At the PET-OMAD-S (machine-learned potential) level, half-Heusler TiIrSb shows a shear modulus (Hill average) of 45.05 GPa, a Young's modulus (Hill average) of 124.6 GPa, an elastic constant C11 of 228.4 GPa, an elastic constant C12 of 152.6 GPa, an elastic constant C44 of 50.55 GPa and a Poisson's ratio (Hill average) of 0.383.

According to MACE-MPA-0 (machine-learned potential), Cd3SbBr3 in Pm has a shear modulus (Hill average) of 3.80 GPa, a Young's modulus (Hill average) of 10.39 GPa, a Poisson's ratio (Hill average) of 0.368, a longitudinal speed of sound in a polycrystal of 2.078 km/s, a transverse speed of sound in a polycrystal of 0.951 km/s and an elastic Debye temperature of 93.69 K.

At the PET-OMAD-S (machine-learned potential) level, YScAlN3 in P3m1 shows a shear modulus (Hill average) of 117.5 GPa, a Young's modulus (Hill average) of 293.9 GPa, an elastic constant C11 of 363.1 GPa, an elastic constant C12 of 129.2 GPa, an elastic constant C13 of 91.46 GPa and an elastic constant C33 of 415.6 GPa.

According to BEEF-vdW, LiSr2AgAs2 in P-6m2 has a shear modulus (Hill average) of 29.83 GPa, a Young's modulus (Hill average) of 72.20 GPa, an elastic constant C11 of 97.50 GPa, an elastic constant C12 of 30.36 GPa and an elastic constant C13 of 18.27 GPa.

At the DFT-LDA level, lithium indium telluride in P-3m1 shows a shear modulus (Hill average) of 15.44 GPa, a Young's modulus (Hill average) of 40.95 GPa, an elastic constant C11 of 70.83 GPa, an elastic constant C12 of 34.28 GPa, an elastic constant C13 of 24.24 GPa and an elastic constant C33 of 52.94 GPa.

According to PET-OMat-S (machine-learned potential), Fe2CoZn in P4mm (remark: doubtful: it relaxed to a cell whose proportions differ from the given one's by over 8%) has a shear modulus (Hill average) of 42.96 GPa, a Young's modulus (Hill average) of 116.8 GPa, an elastic constant C11 of 152.6 GPa, an elastic constant C12 of 126.6 GPa, an elastic constant C13 of 133.7 GPa and an elastic constant C33 of 151.9 GPa.

According to Stillinger-Weber (force field), Cd4Zn3S5Te2 in R3m has a shear modulus (Hill average) of 32.79 GPa, a Young's modulus (Hill average) of 86.25 GPa, an elastic constant C11 of 136.1 GPa, an elastic constant C12 of 60.03 GPa, an elastic constant C13 of 49.21 GPa and an elastic constant C33 of 115.5 GPa.

At the HSE level, HfOsCoGa in F-43m shows a shear modulus (Hill average) of 121.6 GPa, a Young's modulus (Hill average) of 307.6 GPa, an elastic constant C11 of 358.0 GPa, an elastic constant C12 of 147.6 GPa, an elastic constant C44 of 134.0 GPa and a Poisson's ratio (Hill average) of 0.265.

According to PET-OMAD-S (machine-learned potential), MgYAgAu in I4/mmm has a shear modulus (Hill average) of 28.38 GPa, a Young's modulus (Hill average) of 75.52 GPa, a highest zone-centre vibration of the computed cell of 231.1 cm⁻¹, an energy of mixing from MgYAu2 and MgYAg2 in the P4/mmm structure of -10.24 meV/atom, a Poisson's ratio (Hill average) of 0.331 and a longitudinal speed of sound in a polycrystal of 3.602 km/s.

According to SevenNet-0 (machine-learned potential), Ta2CrMn in P4/mmm has a shear modulus (Hill average) of 33.97 GPa, a Young's modulus (Hill average) of 97.33 GPa, an elastic constant C11 of 366.3 GPa, an elastic constant C12 of 178.9 GPa, an elastic constant C13 of 178.4 GPa and an elastic constant C33 of 363.9 GPa.

According to PET-OMat-S (machine-learned potential), ordered Ta0.75Nb0.25As in C2 has a shear modulus (Hill average) of 91.55 GPa, a Young's modulus (Hill average) of 233.2 GPa, a highest zone-centre vibration of the computed cell of 284.3 cm⁻¹, an energy of mixing from TaAs and NbAs in the I41md structure of 0.647 meV/atom, a Poisson's ratio (Hill average) of 0.274 and a longitudinal speed of sound in a polycrystal of 5.174 km/s.

According to MACE-MPA-0 (machine-learned potential), KRhO2 in R3m has a shear modulus (Hill average) of 37.97 GPa, a Young's modulus (Hill average) of 101.0 GPa, an elastic constant C11 of 182.7 GPa, an elastic constant C12 of 78.19 GPa, an elastic constant C13 of 51.52 GPa and an elastic constant C33 of 168.9 GPa.

According to PET-OMat-S (machine-learned potential), HfZrAg in I4mm has a shear modulus (Hill average) of 43.52 GPa, a Young's modulus (Hill average) of 114.1 GPa, an elastic constant C11 of 164.8 GPa, an elastic constant C12 of 47.12 GPa, an elastic constant C13 of 86.15 GPa and an elastic constant C33 of 138.5 GPa.

At the GGA-PBEsol level, Ba2SrNSb in P4/mmm shows a shear modulus (Hill average) of 30.30 GPa, a Young's modulus (Hill average) of 73.79 GPa, an elastic constant C11 of 82.24 GPa, an elastic constant C12 of 22.43 GPa, an elastic constant C13 of 22.52 GPa and an elastic constant C33 of 92.83 GPa.

At the PET-MAD-S 1.6 (machine-learned potential) level, ScRhAu2 in P4/mmm shows a shear modulus (Hill average) of 49.39 GPa, a Young's modulus (Hill average) of 132.4 GPa, an elastic constant C11 of 186.4 GPa, an elastic constant C12 of 103.3 GPa, an elastic constant C13 of 118.1 GPa and an elastic constant C33 of 193.4 GPa.

According to MACE-MPA-0 (machine-learned potential), Sb6WO12 in R-3 has a shear modulus (Hill average) of 12.13 GPa, a Young's modulus (Hill average) of 29.91 GPa, an elastic constant C11 of 23.04 GPa, an elastic constant C12 of 7.76 GPa, an elastic constant C13 of 10.34 GPa and an elastic constant C33 of 97.05 GPa.

At the GGA-PBEsol level, SrLaPt2Zn2 in P-3m1 shows a shear modulus (Hill average) of 14.67 GPa, a Young's modulus (Hill average) of 41.24 GPa, an elastic constant C11 of 116.5 GPa, an elastic constant C12 of 102.8 GPa, an elastic constant C13 of 50.12 GPa and an elastic constant C33 of 71.73 GPa.

According to GFN1-xTB (tight binding), Pb5SnTe6 in C2/m has a shear modulus (Hill average) of 52.01 GPa, a Young's modulus (Hill average) of 132.5 GPa, a Poisson's ratio (Hill average) of 0.274, a longitudinal speed of sound in a polycrystal of 4.282 km/s, a transverse speed of sound in a polycrystal of 2.390 km/s and an elastic Debye temperature of 257.3 K.

According to MACE-MPA-0 (machine-learned potential), ordered Mg0.5Hg0.5SnAs0.5P1.5 in P1 has a shear modulus (Hill average) of 17.70 GPa, a Young's modulus (Hill average) of 48.38 GPa, a highest zone-centre vibration of the computed cell of 344.7 cm⁻¹, an energy of mixing from MgHgSn2As4 and MgHgSn2P4 in the I-4 structure of 2.819 meV/atom, a Poisson's ratio (Hill average) of 0.367 and a longitudinal speed of sound in a polycrystal of 4.112 km/s.

At the PET-MAD-S 1.6 (machine-learned potential) level, ordered Hf0.5Ti0.5MoN2 in P2/m shows a shear modulus (Hill average) of 170.9 GPa, a Young's modulus (Hill average) of 423.9 GPa, a Poisson's ratio (Hill average) of 0.240, a longitudinal speed of sound in a polycrystal of 7.282 km/s, a transverse speed of sound in a polycrystal of 4.257 km/s and an elastic Debye temperature of 643.0 K.

According to GGA-PBEsol, Be2ScWS3O3 in P1 has a shear modulus (Hill average) of 50.06 GPa, a Young's modulus (Hill average) of 130.1 GPa, a Poisson's ratio (Hill average) of 0.300, a longitudinal speed of sound in a polycrystal of 5.909 km/s, a transverse speed of sound in a polycrystal of 3.160 km/s and an elastic Debye temperature of 447.5 K.

At the GGA-PBEsol level, Ba2CrTaSO5 in I4mm (remark: not the ground state) shows a shear modulus (Hill average) of 74.40 GPa, a Young's modulus (Hill average) of 186.2 GPa, an elastic constant C11 of 319.0 GPa, an elastic constant C12 of 61.68 GPa, an elastic constant C13 of 59.86 GPa and an elastic constant C33 of 170.4 GPa.

According to MACE-MPA-0 (machine-learned potential), Ca3Ag2Al in P4/mmm has a shear modulus (Hill average) of 20.57 GPa, a Young's modulus (Hill average) of 51.35 GPa, an elastic constant C11 of 54.11 GPa, an elastic constant C12 of 21.85 GPa, an elastic constant C13 of 25.96 GPa and an elastic constant C33 of 50.53 GPa.

According to PET-MAD-S 1.6+D3(BJ) (machine-learned potential), ZnGa2SnO6 in P-3m1 has a shear modulus (Hill average) of 43.52 GPa, a Young's modulus (Hill average) of 109.7 GPa, an elastic constant C11 of 278.1 GPa, an elastic constant C12 of 122.3 GPa, an elastic constant C13 of 35.66 GPa and an elastic constant C33 of 43.52 GPa.

According to PET-OMAD-S (machine-learned potential), hcp silver in P63/mmc has a shear modulus (Hill average) of 40.87 GPa, a Young's modulus (Hill average) of 109.6 GPa, an elastic constant C11 of 173.9 GPa, an elastic constant C12 of 89.48 GPa, an elastic constant C13 of 80.69 GPa and an elastic constant C33 of 183.2 GPa. When Ag (Fm-3m) is measured, the shear modulus is 30.3 GPa (293 K, isotropic aggregate) and the Young's modulus is 81 GPa.

According to MACE-MPA-0 (machine-learned potential), DySc4 in I4/mmm has a shear modulus (Hill average) of 25.87 GPa, a Young's modulus (Hill average) of 65.94 GPa, an elastic constant C11 of 87.64 GPa, an elastic constant C12 of 16.93 GPa, an elastic constant C13 of 41.25 GPa and an elastic constant C33 of 63.90 GPa.

At the MACE-MPA-0 (machine-learned potential) level, Zr4CuSnC2 in P-6m2 (remark: doubtful: the cell is unstable against strain in DFT) shows a shear modulus (Hill average) of 43.05 GPa, a Young's modulus (Hill average) of 116.2 GPa, an elastic constant C11 of 244.9 GPa, an elastic constant C12 of 103.3 GPa, an elastic constant C13 of 73.27 GPa and an elastic constant C33 of 191.2 GPa.

At the MACE-MPA-0 (machine-learned potential) level, Cd3Hg3S2Se4 in P1 shows a shear modulus (Hill average) of 13.09 GPa, a Young's modulus (Hill average) of 35.52 GPa, a highest zone-centre vibration of the computed cell of 243.4 cm⁻¹, an energy of mixing from Cd3SSe2 and Hg3SSe2 in the Cc structure of -0.818 meV/atom, a Poisson's ratio (Hill average) of 0.357 and a longitudinal speed of sound in a polycrystal of 3.075 km/s.

According to PET-OMAD-S (machine-learned potential), titanium aluminide in P63/mmc has a shear modulus (Hill average) of 61.78 GPa, a Young's modulus (Hill average) of 151.2 GPa, an elastic constant C11 of 149.5 GPa, an elastic constant C12 of 58.12 GPa, an elastic constant C13 of 51.99 GPa and an elastic constant C33 of 205.0 GPa. As measured, TiAl (P4/mmm) has a Young's modulus of 173 GPa. As measured, TiAl (γ, P4/mmm) has a shear modulus of 75.7 GPa (298 K).

At the PET-OMAD-S+D3(BJ) (machine-learned potential) level, KBeSb in P63/mmc shows a shear modulus (Hill average) of 29.59 GPa, a Young's modulus (Hill average) of 72.31 GPa, an elastic constant C11 of 109.7 GPa, an elastic constant C12 of 23.80 GPa, an elastic constant C13 of 20.87 GPa and an elastic constant C33 of 57.73 GPa.

According to GGA-PBEsol, CaCdAg4S4 in C2/m has a shear modulus (Hill average) of 20.59 GPa, a Young's modulus (Hill average) of 56.61 GPa, a Poisson's ratio (Hill average) of 0.375, a longitudinal speed of sound in a polycrystal of 4.121 km/s, a transverse speed of sound in a polycrystal of 1.844 km/s and an elastic Debye temperature of 230.0 K.

At the PET-OMAD-S (machine-learned potential) level, Ag2ZnSnS2Te2 in Fmm2 shows a shear modulus (Hill average) of 13.75 GPa, a Young's modulus (Hill average) of 37.90 GPa, a Poisson's ratio (Hill average) of 0.378, a longitudinal speed of sound in a polycrystal of 3.523 km/s, a transverse speed of sound in a polycrystal of 1.561 km/s and an elastic Debye temperature of 176.0 K.